Calculated properties

β-Li2SnO3 | r2SCAN, of the electrons alone, at long wavelengths | refractive index 1.848 | birefringence 0.115
DyPt2In in P6_3/mmc, hexagonal, neutral In monovacancy (V_{In}) | r²SCAN (remark: 4f moments left out) | change of the net moment by a vacancy 0.00 μB
CuAl2-type Mo2B(101) surface | r²SCAN | work function 4.02 eV
ZnAl2SiN4 in I-42m, tetragonal | r²SCAN | calculated band gap 3.83 eV